Simulation summary

Crystal  Symmetry  Case  Method  Remark  top zone-centre optical mode [cm⁻¹]
tetragonal Ir3Pb2Al  P4/mmm  same cell size and shape as Ir3Ga2Al  HSE06 hybrid DFT  without LO-TO splitting  391
monoclinic NbTi3C2  Pm  -  PET-OMat-S (machine-learned potential)  without LO-TO splitting  681
trigonal InGaPAs  P3m1  (10-10) biaxial strain, ε_∥ = +1.6%, ε_⊥ = 0  DFT (PBEsol)  without LO-TO splitting  338
tetragonal NaAgCdSnS4  I-4  same cell size and shape as NaAgZnSnS4  DFT (PBEsol)  without LO-TO splitting  368
Hf3Si2  P4/mbm  -2% biaxial strain in the (110) plane  r2SCAN meta-GGA  without LO-TO splitting  445
tetragonal B3N2P  I-4m2  -  GFN1-xTB (tight binding)  without LO-TO splitting  989
V2CO  R3m  -  PET-OMAD-S (machine-learned potential)  without LO-TO splitting  746
monoclinic GaAl3N3P  Cm  ε_biax = +1.5% in the (010) plane  r2SCAN meta-GGA  without LO-TO splitting  647
orthorhombic MgSiPSb  I2_12_12_1  -  MACE-MPA-0+D3(BJ) (machine-learned potential)  without LO-TO splitting  417
rhombohedral IrPt3Rh4  R-3m  at 3 GPa  r2SCAN meta-GGA  without LO-TO splitting  236
Rb4HCl2Br  P2/m  -  PET-OMAD-S+D3(BJ) (machine-learned potential)  without LO-TO splitting  486
orthorhombic Cu2SiS3  Imm2  -  DFT (PBEsol)  without LO-TO splitting  545
tetragonal SrMg2PtZn  I4mm  -  DFT (PBEsol)  without LO-TO splitting  278
tetragonal Zr2CuZn  P4/mmm  -  DFT (PBEsol)  without LO-TO splitting  189
trigonal Sr3Ag2Mg2P4  P-3m1  ε_biax = -2% in the (10-10) plane  DFT (PBEsol)  without LO-TO splitting  336
orthorhombic TaCo2  Cmmm  -  PET-OMat-S (machine-learned potential)  without LO-TO splitting  263
rhombohedral InGa4PAs4  R3m  -  PET-OMat-S (machine-learned potential)  without LO-TO splitting  317
NaAg4Cl5  I4/mmm  +1.5% uniaxial strain along [001], other dimensions held  GFN1-xTB (tight binding)  without LO-TO splitting  220
chalcopyrite zinc tin arsenide  I-42d  -  optPBE-vdW  without LO-TO splitting  221
rhombohedral GeSiC3  R-3m  -  r²SCAN+rVV10  without LO-TO splitting  1186
orthorhombic PbHgS2  Amm2  -  rVV10  without LO-TO splitting  234
hexagonal Ga2Sb  P6_3/mmc  -1.2% uniaxial strain parallel to [0001]  PET-OMAD-S (machine-learned potential)  without LO-TO splitting  129
HfIn2Al  I-4m2  -  r2SCAN meta-GGA  without LO-TO splitting  221
rhombohedral MgZn3S3Se  R3m  -  r2SCAN meta-GGA  without LO-TO splitting  358